Calculated properties

compound, functional, electron barrier from the lower sheet into the upper [eV]
In2Se3-tet on PtS2, r2SCAN+rVV10 with HSE06 band edges, 0.248